First-principles data

HSE run on monoclinic Mn4ZnSSeTe3 in Cm (remark: not the ground state) finished: volume = 28.5 Å³ per atom